Ni3AlO6 [No. 164] was studied in DFT (r2SCAN), where its cell volume per atom equals 10 Å³ per atom.

Within DFT (r2SCAN), TaGe [No. 62] is found to have a cell volume per atom of 18 Å³ per atom.